Calculated properties

Co₃In₂Te₂ [R3̄m, no. 166], spins ferromagnetic by DFT (PBEsol) → DOS within ~0.4 eV of E_F 0.962 states/eV per atom, spin polarization P close to the Fermi level -42.33 %, largest atomic spin magnetic moment 0.744 μ_B
Ba₄As₃ [I4̄3d, no. 220] by r²SCAN+rVV10 (remark: doubtful) → DOS within ~0.4 eV of E_F 0.674 states/eV per atom